Calculated properties

## S-covered Al(111) at a coverage of 1.2 S atoms/nm², starting from the clean surface, removal of one surface atom as Al(g), 0.83 nm² surface cell
r2SCAN+rVV10 results
remark: not checked against measurements; an upper bound
energy cost of removal at the easiest site found, with any ligands abstracted from the surface: 4.48 eV

## (100) surface of copper carrying 1.0 Cl per nm² on the terrace, etch step *Cu + *Cl → CuCl(g) (the Cu is an adatom, and takes Cl from the terrace), 1.01 nm² surface cell
rev-vdW-DF2//r2SCAN+rVV10 results
remark: not checked against measurements; a higher saddle may lie on the way
energy barrier: 0.21 eV
reverse barrier from the adsorbed products: 0.10 eV
effective activation energy Ea,eff (largest uphill climb from any state to a later one, desorption included): 2.81 eV

## amorphous In-Ga-Zn oxide (In:Ga:Zn = 1:1:2), Zn atom (bonded to 4 O; to 5 O without the defect; 2.24 Å from the defect) at an O vacancy (charge 0; the missing O was bonded to 1 Ga and 3 Zn; nearest metals Ga at 1.4 Å, Zn at 1.7 Å, Zn at 2.0 Å, Zn at 2.2 Å and In at 2.9 Å)
HSE06 on r2SCAN geometries results
remark: such values missed their lab check; a learned potential made the glass
C_Q (e²qQ/h) of ⁶⁷Zn: -17.3 MHz

## TaFeP (Pnma), r2SCAN structure, axes b < a < c
LAK results
Fermi velocity averaged over the Fermi surface: 2.84 ×10⁵ m/s

## monoclinic Ga₂O₃, Fe on the Ga site, Ga site surrounded by 6 O atoms averaging 2.00 Å away, m_tot(q = +1) = 4 μB, m_tot(q = 0) = 5 μB
DD-r2SCAN results
remark: the spin is unsure; the carrier changes its orbital on the way; the host also self-traps holes; such barriers missed their lab check, and real ones can be far lower
Marcus activation energy for hole capture by the defect in charge state 0: 0.00 eV

## wurtzite Al0.67Sc0.33N with B on 8.33% of the cation sites, (0001) film at -3% biaxial strain, one quasi-random Al28Sc16B4N48 cell
r2SCAN+rVV10 results
remark: this method missed its lab check
electromechanical coupling coefficient k_t²: 6.6 %

## bilayer H-MoTe₂ at 0° twist with one layer sliding from the AbA BcB to the AbA CaC configuration, at 8 GPa vertical pressure, sites listed from the bottom up, capitals for anions
r2SCAN+rVV10 results
remark: not checked against measurements
lattice constant (fixed at the monolayer value): 3.536 Å
change in the electrostatic potential discontinuity, top-side minus bottom-side vacuum: 268.0 mV
switchable P_2D (half the absolute change in vertical dipole per area): 1.187 pC/m
activation energy for interlayer sliding: 85.20 meV per unit cell
interlayer sliding barrier per unit area: 7.867 meV/Å^2
critical shear stress for interlayer sliding: 1920 MPa

## In3AlAs4 (P-43m), Fe on In's site, an ordered alloy, in the growth that favours it most, with chemical potentials relative to the elements of -0.02 eV for Fe and -0.48 eV for In
r2SCAN+rVV10 with HSE06 band edges results
remark: the defect may not keep this charge in a larger cell; not checked against measurements
E_f(q = +2, EF = E_VBM): 1.89 eV
E_f(q = +1, EF = E_VBM): 1.40 eV

## third transition state in the aqueous cleavage of the Ge-N bond of Ge(OH)3-NHGeH3 (a cluster model of germanium oxynitride) by F⁻, 3 further explicit waters, etchant at 1 mol/L, associative path; at this point: H transfer
B3LYP-D4/C-PCM results
Ge–N distance to the leaving group: 2.063 Å
magnitude of the imaginary wavenumber: 840 cm^-1

## gas-phase reaction BiH2(iBu) → BiH3 + Me2C=CH2
transition-state theory on PBE0-D3(BJ) results
remark: not checked against measurements; a lower saddle may have been missed
base-10 logarithm of the high-pressure limiting rate constant (in s⁻¹) at 200 °C: -9.5
base-10 logarithm of the high-pressure limiting rate constant (in s⁻¹) at 300 °C: -5.4
base-10 logarithm of the high-pressure limiting rate constant (in s⁻¹) at 400 °C: -2.6

## 5-fold site of α-AlF₃(011̄2), reaction Al(C2H5)2* + F* → Al vacancy + AlF(C2H5)2(g) at a top Al atom (originally bonded to 5 F), 1.92 nm² surface cell
rev-vdW-DF2//r2SCAN+rVV10 results
remark: not checked against measurements
E_des of the etch product: 2.42 eV

## interstitial F in amorphous In-Zn-O with an In/Zn atomic ratio of 1/5, Fermi level at the conduction band edge, relative to ½F₂
HSE06 (relaxed in HSE06) results
remark: a learned potential made the glass; not checked against measurements
formation energy standard deviation among defect sites, charge -1: 0.36 eV

## OH-terminated amorphous SiO₂ (4.1 OH nm⁻²), O atom (in a molecule with no bond to the surface; bonded to C; accepting 2 H bonds from O) of intact adsorbed benzaldehyde, surface coverage 0.69 nm⁻²
r2SCAN ΔSCF on r2SCAN+rVV10 geometries results
remark: its lab check passed, but had no case like this; one small patch, and a learned potential made the glass; the surface is metastable, as it has a lower form; at best metastable, as a reacted form is lower
binding energy Eb of the oxygen 1s level with respect to the vacuum level of the surface without adsorbates (calibrated to one measured line): 538.03 eV
O 1s relative binding energy (substrate line set to zero): -0.18 eV
O 1s CLS in the initial-state approximation, relative to the substrate peak: 0.46 eV
ΔBE_final(O 1s) vs. substrate peak: -0.64 eV

## gas-phase reaction Zr(CH3)2Cp2 → ZrCp2 + C2H6
ωB97M(2)//PBE0-D3(BJ) results
remark: not checked against measurements
ΔHr(T = 298 K): 172.2 kJ/mol

## reaction LaCl₃(OH₂)(g) + e⁻ → LaCl₂(OH₂)(g) + Cl⁻(g)
r2SCAN-D4//ωB97X-D3(BJ) results
remark: not checked against measurements
thermochemical threshold at 0 K: 1.88 eV

## Rb + Nb system (two neutral atoms in free space), b = 0 trajectory on the lowest electronic state found, as a function of relative translational energy
scalar-relativistic MP2 results
remark: not checked against measurements
minimum internuclear distance at a collision energy of 10 eV: 1.740 Å
minimum internuclear distance at a collision energy of 30 eV: 1.470 Å
minimum internuclear distance at a collision energy of 100 eV: 1.169 Å
minimum internuclear distance at a collision energy of 300 eV: 0.905 Å
minimum internuclear distance at a collision energy of 1000 eV: 0.642 Å
minimum internuclear distance at a collision energy of 3000 eV: 0.4615 Å

## amorphous InGaZnO₄ quenched at 3 K/ps, O atom (neighbours Zn at 2.14 Å (which has 4 O), In at 2.28 Å (6 O), In at 2.30 Å (6 O), In at 2.33 Å (6 O), In at 2.42 Å (6 O)), melt-quench model no. 4, without defects, 1 eV smearing, energy calibration from the experimental ZnO peak position
r2SCAN with a full core hole results
remark: such values missed their lab check; a learned potential made the glass
O K-edge absorption onset at a cross section of 0.25 Mb: 531.75 eV
normalized first moment of the O K-edge XAS spectrum over 528–548 eV: 537.67 eV
E_peak of the O K-edge absorption (single peak): 533.5 eV

## Ne + Y system (two neutral atoms in free space), lowest-energy electronic solution found
scalar-relativistic r2SCAN results
energy separation of the two lowest-lying electronic configurations found at an internuclear distance of 3 Å: 0.10 eV
energy separation of the two lowest-lying electronic configurations found at an internuclear distance of 3.25 Å: 0.07 eV

## isolated Mo atom on suspended defect-free single-layer 2H-MoS₂, strained 6% biaxially in tension, where the adatom comes to rest
r2SCAN+rVV10 results
remark: this method missed its lab check
out-of-plane distance from the center plane of the sheet: 2.81 Å

## monoclinic (P21/c) ZrO2 with Al on 6.25% of the cation sites and V on 6.25% of the cation sites, stress-free, one quasi-random Zr28Al2V2O64 cell
r2SCAN+rVV10 results
remark: not checked against measurements
shortest pseudocubic lattice parameter: 5.106 Å
middle pseudocubic lattice parameter: 5.130 Å
longest pseudocubic axis: 5.344 Å

## the aqueous cleavage of the Si-O bond of Si(OH)F2-OSiH3 (a cluster model of SiO2) by F⁻, 3 further explicit waters, etchant at 1 mol/L, associative path
ωB97M-V/SMD//B3LYP-D4 results
remark: this method missed its lab check; no saddle was found, so a constrained structure stands in for it
relative electronic energy of TS1 (Si–F bond forming, separated reactants = 0): -43.4 kJ/mol

## the gas-phase reaction Ru(EtCp)Me(CO)2 → Ru(EtCp)(CO)2 + Me
r2SCAN-D4//PBE0-D3(BJ) results
remark: not checked against measurements
bond strength as the dissociation enthalpy at T = 298 K: 215.9 kJ/mol

## CN + Cl⁺ + 2e⁻ channel in the electron ionization of gas-phase ClCN, parent molecule: cyanogen chloride
PBE0-D3(BJ)//ωB97X-D3(BJ) results
thermochemical threshold at 0 K: 17.57 eV

## vapor-phase elimination of atomic F from HfF(OH)₃ to give Hf(OH)₃
CCSD(T)//ωB97X-D3(BJ) results
remark: not checked against measurements
bond dissociation energy (BDE) at 0 K: 6.93 eV